Within r2SCAN+rVV10, (0001)-oriented wurtzite Zn0.67Mg0.33O between short-circuited carbon-terminated TaC(111) electrodes (8 cation planes thick, ordered alloy with zigzag chains of the rarer cation, rock-salt TaC strained to fit the film, abrupt single-domain model) (remark: not checked against measurements; a band edge is near the Fermi level in r2SCAN+rVV10, so carriers may spill into the film) is found to have a polarisation perpendicular to the film for its central atomic structure at E = 0, relative to the h-BN-like layered phase of 87.4 μC/cm² and an electric displacement at the centre of the film of 91.3 μC/cm².
An O atom (bonded to 2 In and 1 Ga; 2.87 Å from the defect) at an O vacancy holding one H (charge -1; as H on metal; the missing O was bonded to 1 In and 2 Ga; nearest metals Ga at 1.8 Å, In at 2.4 Å, Ga at 2.8 Å, In at 3.4 Å and Ga at 3.5 Å) in In-Ga-Zn oxide (amorphous, 3:2:1 metal atomic ratio) was studied in r2SCAN meta-GGA (remark: not checked against measurements; a learned potential made the glass; it may ionize in a larger cell; metals trap two of the electrons, and in HSE06 such forms are almost never as stable as charge +1; without the cell's charged background, about 0.2 eV higher per unit of positive charge; with the core hole its sign may differ), where its O 1s binding energy shift in the initial-state approximation, relative to the O mean in the pristine film equals -0.33 eV and its initial-state O 1s core-level binding energy shift relative to the same atom in the defect-free structure equals -0.18 eV.
Within r2SCAN+rVV10, tetragonal P42/nmc Hf0.5Zr0.5O2 co-doped with Al on 6.25% of cation sites and H on 3.12% of anion sites (stress-free, one quasi-random Hf15Zr15Al2O62H2 cell) (remark: not checked against measurements; the tetragonal cell is distorted, and is tetragonal only on average) is found to have a min(apc, bpc, cpc) of 5.047 Å, an intermediate edge length of the pseudocubic cell of 5.053 Å and a longest pseudocubic lattice constant of 5.202 Å.
gaseous ZrPh(OMe)3 (name: trimethoxo(phenyl)zirconium) was studied in ωB97M-V//ωB97X-D3(BJ), where its C 2p weight in the hole orbital created by vertical ionization equals 95 % and its root-mean-square radius of the orbital emptied on vertical ionisation equals 1.9 Å.
An O atom (neighbours Ga at 1.85 Å (which has 3 O), Ga at 1.91 Å (4 O), Ga at 2.04 Å (5 O); 2.05 Å from the defect) at an O vacancy with one H 2.0 Å away (charge 0; as H on metal; the missing O was bonded to 2 Ga and 1 Zn; the metals nearest to the vacant site are Ga at 1.6 Å, Zn at 2.1 Å, Ga at 2.3 Å, Ga at 3.1 Å and Zn at 3.1 Å) in In-Ga-Zn oxide (amorphous, 1:2:1 metal atomic ratio) was studied in LAK on r2SCAN geometries (remark: a learned potential made the glass; this form is never the stable one in HSE06), where its l = 0 component of the spin population in the atom's PAW augmentation sphere equals 0.004 electrons and its p-orbital spin population in the atom's PAW sphere equals 0.045 electrons.
Within r2SCAN meta-GGA, a Si atom occupying a Ga lattice site complexed with a C atom occupying an O lattice site in monoclinic gallia (charge 0, at a 3-fold site of O and a 4-fold site of Ga, C1 symmetry, local vibrational mode: the 2nd highest of 4) (remark: its lab check passed, but had no case like this; may lie within the host's longitudinal optical band) is found to have a ²⁸Si→³⁰Si isotope shift of the harmonic frequency for the defect's Si atom of -8.6 cm⁻¹.
Within r2SCAN ΔSCF on r2SCAN+rVV10 geometries, a C atom (in CHFeO2; bonded to H and 2 O) of the adsorbed product of the step O-Fe(C5H5)* + HCOOH → O-Fe(O2CH)* + CpH (earlier: FeCp2 binds at O-H and loses Cp as CpH) on silanol-terminated SiO2 (α-cristobalite, (101) face) with 4.9 single ≡Si–OH sites per nm² (coverage 0.61 per nm²) (remark: its lab check passed, but had no case like this; the product may have lower forms; less sure, as electrons probably drifted into a level that the hole pulls down) is found to have an EB(C 1s) (adsorbate-free surface E_vac = 0, calibrated to one experimental line) of 294.18 eV.
the elementary step CCCH2CH2CHO* + * → CCCH2CH2CO* + H* on Ir(100) was studied in RPBE//rev-vdW-DF2, where its forward barrier Ea,fwd, referenced to the adsorbed reactant equals 0.01 eV.
An In atom (neighbours O at 2.11, 2.12, 2.21, 2.21, 2.27 and 2.32 Å; nearest metal Ga at 3.02 Å) in In-Ga-Zn oxide (amorphous, 1:3:6 metal atomic ratio) (defect-free, quenched sample 6) was studied in LAK ΔSCF on r2SCAN geometries (remark: not checked against measurements; a learned potential made the glass), where its In 3d core-level binding energy shift relative to the In average in the defect-free film equals -0.26 eV.
Within r2SCAN+rVV10, (001)-oriented anatase-phase TiO2 with HBr adsorbed on its previously bare surface at an areal density of 1.6 nm⁻² (1.28 nm² cell) (remark: a rebuilt layer, which a real surface needn't reach; from a provisional projection; the starting surface has a lower form) is found to have a mean Br-Ti ICOHP for added Br bonded to 1 Ti of -3.50 eV and an average Br–Ti ICOBI of added Br atoms coordinated to 1 Ti of 0.76.
Within DFT-LDA, rock-salt SrO with 4 Be for Sr in 16 formula units (one quasi-random cell, stress-free, space group P1, pseudocubic axes a ≤ b ≤ c) (remark: not checked against measurements) is found to have an a of 4.915 Å, a lattice constant b of 4.958 Å, a unit-cell dimension c of 5.030 Å, a unit-cell volume per formula unit (V/Z) of 30.42 Å3 and a maximum deviation from 90° of the angles between lattice vectors of 6.4 deg.
Within r2SCAN+rVV10//rev-vdW-DF2, the reaction cyclo[CH2CH2CH2CH2CH2CH]* → cyclo[CH2CH2CH2CH2CHCH]* + H* on Al/Ru-terminated RuAl(110) (remark: not checked against measurements; the slab's lower magnetic state isn't used) is found to have a reaction energy relative to isolated adsorbed species, without coadsorbate interactions of -0.50 eV.
Within PBE0-D3(BJ) on r2SCAN+rVV10 geometries, the reaction B-N + HBr → B-Br + H-N of one molecule with one B-N bond in amorphous BN with sp² bonding (at one 1.44 Å bond picked as typical, with the attacked B bonded to 3 N, and the leaving N to 3 B at angles of 110° and 119° to the bond) (remark: not checked against measurements; the glass is a bond-switching model) is found to have an energy of the molecular precursor state relative to the gas-phase molecule plus the empty glass of 0.37 eV.
Within HSE06 hybrid DFT, oxygen vacancy (V_O) close to the interface between amorphous ZrO2 and amorphous SiO2 (5.6 Å into the amorphous SiO2 from interface 2, at a site bonded to 2 Si) (remark: one site in one model; a metastable level; includes a wider rearrangement of the stack; this method missed its lab check) is found to have a Fermi level above the amorphous ZrO2 VBM at which charge states +1 and 0 have equal formation energy of 2.14 eV, a depth of the (+1/0) defect level below the conduction band edge of amorphous ZrO2 of 2.92 eV, a Fermi level above the amorphous SiO2 VBM at which charge states +1 and 0 have equal formation energy of 2.65 eV and a depth of the (+1/0) defect level below the conduction band edge of amorphous SiO2 of 4.82 eV.
Within transition-state theory on RPBE//r2SCAN+rVV10, the reaction Te(C2H5)2(g) → TeC2H5* + C2H5* (dissociative adsorption; TeC2H5 goes to the As atom and C2H5 to the Al atom) at two bonded surface atoms (bare Al and bare As) on clean AlAs(110) (1.36 nm² cell) (remark: r2SCAN+rVV10 missed its lab check on barriers) is found to have a base-10 logarithm of the forward reaction rate constant (s⁻¹) from the adsorbed complex at 400 °C of 2.0, a base-10 logarithm of the forward reaction rate constant (s⁻¹) from the adsorbed complex at 550 °C of 4.1 and a base-10 logarithm of the forward reaction rate constant (s⁻¹) from the adsorbed complex at 700 °C of 5.6.
One H2O molecule in La2Si2O7 (amorphous) (at one cell's lowest site, centred 1.77 Å from the nearest atom of the undisturbed glass, closest contact H to O 1.46 Å, at rest) was studied in r2SCAN+rVV10 (remark: a learned potential made the glass; bonds of the glass change; for the intact gas, which may also react with the glass; the energy may include a settling of the glass; a lower site may be missing), where its 7th highest harmonic frequency from the guest-only partial Hessian equals 380 cm⁻¹, its 8th highest harmonic frequency from the guest-only partial Hessian equals 290 cm⁻¹ and its 9th highest harmonic frequency from the guest-only partial Hessian equals 160 cm⁻¹.
Ga on Al's site next to Y on Al's site in wurtzite AlN (P63mc) (charge +1, spin 1/2, about C1 symmetry, nucleus: N with 4 Al at 1.85 to 1.91 Å, 2.79 Å from the atom with the most spin) was studied in r2SCAN on HSE06 geometries (remark: in a test radical the isotropic part was over 25% off the all-electron value), where its isotropic ¹⁴N hfcc equals 4.02 MHz and its dipolar hyperfine coupling T of ¹⁴N (A∥ = A_iso + 2T) equals 4.00 MHz.
Within r2SCAN on r2SCAN+rVV10 geometries, a Si atom (in C3H9Si; bonded to 3 C, and to 3 Ta of the surface) of reacted SiHMe3 (split into C3H9Si (on Ta) and H (on Ta)) on bare Ta(110) (coverage 0.81 per nm²) (remark: other products may be lower) is found to have a ground-state partial charge on Si from Bader analysis of 1.55 e, a Si Bader charge (core-hole state, incl. hole charge) of 0.74 e and an adsorbate's uptake of Bader electrons in response to core ionisation (overstates the charge transfer) of 0.80.
the aqueous cleavage of the Sn-O bond of Sn(OH)F2-OSn(OH)3 (a cluster model of SnO2) by HF with H3O⁺ (3 further explicit waters, etchant at 1 mol/L, its parts already together, a path on which the metal first binds the new group) was studied in ωB97M-V/C-PCM//B3LYP-D4 (remark: this method missed its lab check; includes the metal's uptake of water; the metal may hold too few waters; forms with a further bridge, which can be much lower, were left out), where its reactant-complex free energy at 25 °C, referenced to the free reactants equals -161.4 kJ/mol, its ΔG(INT) relative to isolated reactants (bond unbroken, new metal-bound group other than H₂O, T = 25 °C) equals -192.9 kJ/mol, its G_rel(TS2) at 25 °C (Sn–O bond rupture, isolated reactants = 0) equals -132.2 kJ/mol and its ΔG of the product complex vs. separated reactants (25 °C) equals -184.2 kJ/mol.
Sn on Si's site next to Te on Si's site in diamond cubic Si (Fd-3m) (net spin 1 μB at charge +1 and 0 μB at charge 0) was studied in r2SCAN meta-GGA (remark: depends on the cell's size; such barriers missed their lab check, and real ones can be far lower), where its classical barrier for electron capture at charge state +1 (configuration-coordinate diagram) equals 0.23 eV and its activation barrier for capture of an electron at charge +1, Marcus model equals 0.14 eV.
Within DFT (PBEsol), polar orthorhombic (Pca21) ZrO2 with La on 3.12% of the cation sites, Sc on 3.12% of the cation sites and compensating vacancies on 1.56% of the O sites (stress-free, one quasi-random Zr30LaScO63 cell) (remark: not checked against measurements) is found to have an orientationally averaged ε∞ of 5.48.
A N atom occupying an O lattice site complexed with a N atom occupying an O lattice site in B1 magnesia (charge +3, spin 1/2, about C2v symmetry, nucleus: O with 6 Mg at 2.07 to 2.15 Å, 2.87 Å from the atom with the most spin, mean of 4 alike) was studied in PBEsol on HSE06 geometries, where its isotropic ¹⁷O hyperfine constant A_iso equals -3.13 MHz, its anisotropic ¹⁷O hyperfine coupling constant b (A∥ = a + 2b) equals -1.52 MHz, its ¹⁷O quadrupole coupling constant equals 0.50 MHz and its spin density integrated over the atom's Voronoi cell equals 0.008 electrons.
the Pt(111)/wz-Al0.67Sc0.33N(0001)/Pt(111) heterostructure under short-circuit conditions (8 cation planes thick, ordered alloy with zigzag chains of the rarer cation, fcc Pt strained to fit the film, abrupt single-domain model, polarized from bottom to top, with one N moved from the film's outermost layer into the electrode at the bottom interface, one per 55 Å², neutral cell) was studied in spin-polarized r2SCAN+rVV10 on geometries relaxed without spin (remark: not checked against measurements; an electrode reconstructed), where its energy cost of moving the N atom from the film into the electrode equals 2.00 eV.
Within rev-vdW-DF2//r2SCAN+rVV10, the reaction SbH3(g) → SbH2* + H* (dissociative adsorption; SbH2 goes to the Ge adatom and H to the Ge rest atom) at an adatom and the nearest rest atom (bare Ge and bare Ge) on bare Ge(111)-(2×2) surface with adatoms (1.66 nm² cell) (remark: r2SCAN+rVV10 missed its lab check on barriers; a barrierless path may exist; a lower path may exist) is found to have an Ea from the adsorbed state of 0.35 eV, an apparent barrier referenced to separated reactants of 0.04 eV, a ΔE‡_rev of 1.02 eV and an effective energy barrier (largest climb from any state to any later state on the path) of 0.35 eV.